Computed values

Task: estimate the PBE result for Al4SbPAs2 in Pm (+1.5% uniaxial strain along [001]).
Answer: lowest ω_opt(Γ) (< 0 if imaginary) 59.74 cm⁻¹

Q: What does PET-OMAD-S (machine-learned potential) give for ordered Ga₀.₂₅Sc₀.₇₅N in P4̄3m (with the lattice vectors of GaY₃N₄)?
A: The Voigt–Reuss–Hill shear modulus is 48.50 GPa, the polycrystalline Young's modulus (Hill) is 117.1 GPa, the stiffness matrix element C11 is 119.5 GPa, the stiffness matrix element C12 is 40.12 GPa and the stiffness matrix element C44 is 55.46 GPa.

Experiment gives In2O3 (C-M2O3 type, Ia-3) a formation enthalpy of -926 kJ/mol (298 K).
Q: What does r²SCAN give for In2O3 in Pnma?
A: The formation energy from the elements is -1.65 eV per atom.

Q: What does PBE give for SnZrS₂Se₂ in C2 (uniaxial strain ε = -1.5% along [010])?
A: The energy relative to the unstrained structure is 0.181 meV/atom and the uniaxial stress (tension positive) is -0.128 GPa.